At the r2SCAN level, S at the Se position (next to 3 Cr and 1 Mn) in silver chromium manganese selenide AgCr$_{4}$MnSe$_{8}$ in I$\bar{4}$m2, No. 119 (1 of 16 replaced) shows an average DOS within approximately ±0.4 eV of the Fermi level of 0.269 states/eV per atom, a spin polarisation of the electronic states near the Fermi level of 66.00 %, a net spin magnetic moment per cell of 32 μ_B and a max. atomic spin moment m$_{s}$ of 4.286 μ_B.